compound, symmetry, case, functional, remark, result
reaction of H3O⁺(aq) with the low-k SiOCH model cluster Si(CH3)(OH)2-CH3 that hydrolyzes the Si–C bond, -, "3 extra explicit H2O, [etchant] = 1 M, dissociative mechanism", ωB97M-V/C-PCM//B3LYP-D4, "this method missed its lab check; probably too high, as the hydronium must stay beside the bond", maximum Gibbs energy rise from the reactants or any minimum to a later transition state at 25 °C 158.2 kJ mol⁻¹; log10 of the Eyring rate constant per bond (s⁻¹) at 25 °C and 1 M etchant -14.9
α-AlF3(01-12) at its sixfold site, -, "reaction Al* + 3 F* + iPrOH(g) → Al vacancy + AlF2(OiPr)(g) + HF(g) at a top Al atom (originally bonded to 6 F), 1.92 nm² cell", ωB97M-V//r2SCAN+rVV10, r2SCAN+rVV10 missed its lab check on which materials etch, "overall reaction energy, normalised to the number of atoms removed 5.97 eV"
C, "Fd-3m, #227", "Pt on a lattice site (Pt_C), charge +1, spin 1/2, about C3v symmetry, nucleus: C with 4 C at 1.52 to 1.55 Å, 5.45 Å from the atom with the most spin, mean of 3 alike", r2SCAN on HSE06 geometries, in a test radical the isotropic part was over 25% off the all-electron value, ¹³C Fermi contact term a 12.3 MHz; b(¹³C) (where A∥ = a + 2b) 1.43 MHz
β-Si3N4(0001) with 6.0 NH2 and 6.0 NH per nm², -, "band of the N-H stretch of hydrogen-bonded NH2 bonded to Hf and Si (one mode per cell) at the reacting site before the step N-HfCl3* + NH3 → N-HfCl2(NH2)* + HCl (earlier: HfCl4 binds at N-H and loses Cl as HCl), 1.5 nm² cell", DFT-PBEsol, such values missed their lab check in r2SCAN+rVV10, harmonic wavenumber 3163 cm-1
uncovered (111) face of iridium, -, "band of the symmetric C-H stretch of CH3 bonded to Ir (one mode per cell) at the reacting site before the step Me* + H* → CH4 (earlier: CH4 dissociates at a bond to H), supercell cross-section 1.0 nm²", DFT-PBEsol, such values missed their lab check in r2SCAN+rVV10, harmonic wavenumber 2934 cm-1
InAlP2 (P-4m2) with C on 12.5% of the In sites (1.4×10²¹ cm⁻³), -, "ordered alloy, periodic array of neutral dopants, at the undoped r2SCAN lattice, site symmetry m, no spin-orbit coupling", TASK on r2SCAN geometries, "not checked against measurements; another form is close in energy, and other methods may prefer it", "shift of the lowest majority-spin component of the split CBM relative to the undoped CBM 0.009 eV; spectral weight of the lowest-energy component of the split conduction band edge Ec for majority-spin electrons 43 %; shift of the second-lowest majority-spin component of the split CBM relative to the undoped CBM 0.235 eV; spectral weight of the second-lowest CBM-derived level (majority spin) 16 %; ΔE on doping of the third-lowest level into which the CB edge splits, majority spin 0.705 eV; share of spectral weight in the third-lowest sublevel of the split CBM, majority spin 18 %"
Si3N4 on the polar faces of Al0.25Ga0.75N, -, N atom (bonded to 2 Al at 1.83 to 1.84 Å and 2 Ga at 1.91 to 2.20 Å; 2.5 Å from the defect's centre; 1.5 Å into the Al0.25Ga0.75N from the interface at the N face (000-1) of Al0.25Ga0.75N) at an N vacancy (charge -1; 3.3 Å into the Al0.25Ga0.75N from the interface at the N face (000-1) of Al0.25Ga0.75N) in a stack, PBEsol ΔSCF on HSE06 geometries, atoms' shifts narrowly missed their lab check; one small model of the interface, "N 1s core-level shift (CLS) from the mean binding energy inside the Al0.25Ga0.75N in the absence of the defect -1.30 eV; N 1s binding energy shift due to initial-state effects, relative to the line averaged over the Al0.25Ga0.75N interior before the defect is introduced -1.25 eV; N 1s final-state shift vs. the average peak position in the interior of the pristine Al0.25Ga0.75N -0.05 eV"
amorphous In-Ga-Zn oxide (In:Ga:Zn = 3:2:1), -, "Zn atom (bonded to 4 O at 1.92 to 2.04 Å), defect-free, quenched sample 5", LAK on r2SCAN geometries, "such values missed their lab check; a learned potential made the glass; the sign means little, as η is near 1", C_Q (e²qQ/h) of ⁶⁷Zn -18.8 MHz
NbN, "P-6m2, #187", interstitial Pt atom (Pt_i), PBEsol on r2SCAN geometries, not checked against measurements; it pushes an atom of N off its site, heat of solution of Pt from bulk platinum 11.47 eV
zinc-blende ZnSe, -, "H-N pair (H_i–N_Se), q = 0", DFT (r2SCAN), "such values missed their lab check, which had only other elements", "average change in zinc 2p binding energy from its perfect-crystal value for 3 atoms 2.2 Å from the defect center (initial-state approximation) -0.41 eV; initial-state Zn 2p core-level binding energy shift relative to the pristine crystal for an atom 3.0 Å from the defect center 0.68 eV; initial-state ΔEB(Se 3d) w.r.t. perfect crystal (avg. of 4 atoms at r = 3.9 Å from defect center, lower-valued of 2 site types at this r) -0.07 eV; mean Se 3d BE shift vs. defect-free bulk in the initial-state approximation (3 atoms 3.9 Å from the defect centre, higher-valued of 2 groups at this distance) 0.23 eV; average change in selenium 3d binding energy from its perfect-crystal value for 3 atoms 4.1 Å from the defect center (initial-state approximation) -0.12 eV"
α-cristobalite SiO2(101) with a single-silanol surface concentration of 4.9 × 10¹⁴ cm⁻², -, "reaction O-H* + Al(iBu)3 → O-Al(iBu)2* + isobutane (first ligand exchange), slab area 1.63 nm² per cell", transition-state theory on r2SCAN+rVV10, this method missed its lab check on barriers, log10(k/s⁻¹) from the adsorbed state at 100 °C 7.2; log10(k/s⁻¹) from the adsorbed state at 200 °C 8.4; log10(k/s⁻¹) from the adsorbed state at 300 °C 9.2; log10(k/s⁻¹) from the adsorbed state at 400 °C 9.7
hexagonal La2O3, -, "Sb atom occupying a La lattice site (Sb_La), charge -1, spin 1/2, about Cs symmetry, nucleus: O with 1 Sb at 2.04 Å and 3 La at 2.44 to 2.46 Å, 2.04 Å from the atom with the most spin", hybrid DFT (HSE06), this charge is never the stable one, p-projected spin magnetization within the atom's PAW sphere 0.029 electrons
amorphous indium gallium zinc oxide with an atomic ratio of In:Ga:Zn = 10:1:1, -, "O atom (bonded to 3 In and 1 Zn; 3.02 Å from the defect) at an O vacancy holding one H (charge +1; as H on metal; the missing O was bonded to 3 In and 1 Zn; nearest metals In at 2.2 Å, In at 2.3 Å, Zn at 2.7 Å, In at 2.7 Å and Zn at 3.6 Å)", DFT (r2SCAN), "not checked against measurements; a learned potential made the glass; without the cell's charged background, about 0.2 eV higher per unit of positive charge; with the core hole its sign may differ", O 1s XPS binding energy shift (initial-state approximation) referenced to the mean of all O sites in the defect-free film 0.23 eV; initial-state O 1s core-level shift (CLS) from the same atom's binding energy in the pristine structure 0.19 eV
lone Fe adatom at a square-microfaceted A step on Hf(0001), -, -, transition-state theory on RPBE with PBEsol's prefactor, "the same calculation in r2SCAN+rVV10 missed its lab check on barriers; the program warned about an electronic state; functionals disagree on its spin; the slab's magnetism may be an artefact; only a scale, as the barrier is under 3 kT", terrace hopping rate per path at 400 °C 4.4e+11 s⁻¹
aqueous cleavage of the Ge-H bond of Ge(GeH3)3-H (a cluster model of germanium) by HF with H3O⁺, -, "direct mechanism with no adduct intermediate, 3 additional explicit waters, preformed etchant complex at 1 mol/L", ωB97M-V/SMD//B3LYP-D4, this method missed its lab check, "G(reactant complex) − G(separated reactants) at 25 °C 25.7 kJ mol⁻¹; Gibbs free energy of activation for Ge–F bond formation, Ge–H bond cleavage and 3 H transfers at 25 °C relative to the separated reactants 130.0 kJ mol⁻¹; ΔG of the product complex vs. separated reactants (25 °C) 9.3 kJ mol⁻¹"
"ZrO2 (polar orthorhombic, No. 29) doped with Ge and Sn on 6.25% and 6.25% of the cation sites respectively", -, "fully relaxed, one Zr28Ge2Sn2O64 SQS, uniform switching through the tetragonal P4_2/nmc structure", DFT (LDA), not checked against measurements, "ferroelectric switching energy barrier 18.1 meV per formula unit; energy of the switched state referenced to the as-built state, dopants staying on the same sites 5.7 meV per formula unit; half the switched polarization along c 45.1 μC/cm²"